First-principles data

- pyrite-type zinc diselenide: PBE density 5.76 g cm⁻³, decomposition energy (negative if stable) 147 meV atom⁻¹, E_coh per atom 2.45 eV/atom
- FO2Sb (Pnnm): r²SCAN+rVV10 rigidity modulus 38.5 GPa, Young's modulus (Y) 95.5 GPa
- BeCaH4O4 (Fdd2): r²SCAN+rVV10 total magnetic moment per atom 0.00 μB per atom
- AsHg (Cmce), no spin: PBE density 7.14 g cm⁻³, E_coh per atom 1.51 eV/atom
- CaO6Ti2Y (Imm2): r2SCAN average volume per atom 11.4 Å3/atom
- CrF6K2Zn (P4/mmm): r²SCAN+U formation enthalpy -2.85 eV/atom
- CdF4Ni (P2/c), start: HSE06: spin-polarised G0W0@HSE06 (with PBE+U's spin-orbit coupling added) HSE06+G0W0 band gap with spin-orbit coupling 6.36 eV, energy separation between spin-up and spin-down conduction band minima from one-shot GW on HSE06 with spin-orbit interaction 0.00 eV, energy of the lowest unoccupied d state above the CBM (G0W0 on HSE06, with SOC) 2.02 eV
- BaF4Fe (Cmc21): HSE06 decrease in HSE06 E_g on switching to the FM configuration 0.19 eV, HSE06 electronic gap with all magnetic moments aligned parallel 3.81 eV